Simulation summary

According to MACE-MPA-0 (machine-learned potential), hexagonal Y3Ni2PdAl3 (P-6) has a bulk modulus of 79 GPa.
At the vdW-DF-cx level, tetragonal Na2BrF (P4/mmm) shows a bulk modulus of 27 GPa.
According to MACE-MPA-0+D3(BJ) (machine-learned potential), Lu4SO5 (C2) has a bulk modulus of 124 GPa.
At the PBEsol level, cubic CsBiO3 (Pm-3m) shows a bulk modulus of 88 GPa.
According to Stillinger-Weber (force field), orthorhombic Zn3CdTe2Se2 (Cmm2) has a bulk modulus of 64 GPa.
At the GFN1-xTB (tight binding) level, trigonal Sn2CSi9 (P3) shows a bulk modulus of 99 GPa.
At the MACE-MPA-0 (machine-learned potential) level, In5P4As (R3m) shows a bulk modulus of 65 GPa.
According to PBEsol, orthorhombic Cr2PAs (Pmn21) has a bulk modulus of 195 GPa.
At the PET-OMat-S (machine-learned potential) level, monoclinic NiPtGeSi (Pm) shows a bulk modulus of 142 GPa.
At the CHGNet 0.3.0 (machine-learned potential) level, orthorhombic VTaMoNbO8 (Cmm2) shows a bulk modulus of 145 GPa.
According to PET-OMat-S+D3(BJ) (machine-learned potential), monoclinic Bi2Sb4Te9 (C2/m) has a bulk modulus of 34 GPa.
At the PET-OMat-S (machine-learned potential) level, monoclinic RuNiGe2 (P21) shows a bulk modulus of 154 GPa.
According to PET-OMAD-S (machine-learned potential), cubic Ag3Pt (Pm-3m) has a bulk modulus of 145 GPa.
According to PBE, tetragonal Cu2AlInSe4 (I-4) has a bulk modulus of 58 GPa.
At the Stillinger-Weber (force field) level, Zn8Se2Te5S (Pm) shows a bulk modulus of 77 GPa.
At the PBEsol level, tetragonal Ru3Ag (P4/mmm) shows a bulk modulus of 250 GPa.
At the r2SCAN level, trigonal Si6Sn3Ge2C (P3) shows a bulk modulus of 82 GPa.
At the EAM (force field) level, CuAl5 (P2/m) shows a bulk modulus of 124 GPa.
According to PET-OMAD-S (machine-learned potential), monoclinic PbGeSi6C6Sn2 (Pm) has a bulk modulus of 97 GPa.
According to LDA, monoclinic Mg3Zn2O5 (C2/m) has a bulk modulus of 187 GPa.
At the MACE-MPA-0 (machine-learned potential) level, tetragonal MgSn2ZnO4 (P4/mmm) shows a bulk modulus of 101 GPa.
At the PBEsol level, TaSiC2 (R3m) shows a bulk modulus of 210 GPa.
At the PET-OMat-S (machine-learned potential) level, monoclinic Mg6Sb2PAs (C2/m) shows a bulk modulus of 44 GPa.
At the MACE-MPA-0 (machine-learned potential) level, tetragonal Ni4AgZn5 (P4/mmm) shows a bulk modulus of 120 GPa.
At the r2SCAN level, rhombohedral In2ScGaO6 (R3) shows a bulk modulus of 188 GPa.
According to PET-OMAD-S (machine-learned potential), rhombohedral Ta2Si3C5 (R3m) has a bulk modulus of 205 GPa.
According to PBEsol, monoclinic KTl2Bi3S6 (C2/m) (remark: doubtful: it relaxed to a cell whose proportions differ from the given one's by over 8%) has a bulk modulus of 46 GPa.
At the rigid-ion Morse (force field) level, Mg2TiSiO6 (R3) shows a bulk modulus of 211 GPa.
At the PBEsol level, trigonal NiCdSn2 (P-3m1) shows a bulk modulus of 81 GPa.
At the rigid-ion Morse (force field) level, monoclinic SnGeSi4O12 (C2) shows a bulk modulus of 30 GPa.
At the MACE-MPA-0 (machine-learned potential) level, monoclinic Nb3Co5Ni3 (Cm) shows a bulk modulus of 221 GPa.
At the PBE level, cubic TiNiSi (F-43m) shows a bulk modulus of 156 GPa.